With r2SCAN+D3(BJ), we obtain for C12H16CdN2Te8 [#12] an energy of formation of 0.19 eV/atom. Calculations on L10 CoNi [#123] (initial space group Cmmm) with DFT-PBEsol yield a volume of 10.4 Å³/atom. Calculations on CaRhAs [#198] (under 4 GPa pressure) with DFT (LDA) yield a density of states within about 0.4 eV of the Fermi level of 0.332 states/eV per atom. Calculations on SnNi3S4 [#215] with DFT-r2SCAN yield an energy of formation of -0.10 eV/atom.